Calculated properties

formula & system & theory & remark & E$_{bind}$ (positive = bound) referenced to 4 H atoms in vacuum, E$_{F}$ = E$_{C}$ of Si [eV] \\
\hline
V_Si-4H complex near the HfO$_{2}$/Si(001) interface & 3.1 Å into the Si from interface 1, the upper (001) face of Si against HfO2 & HISS & one site in one model; not checked against measurements & 12.11 \\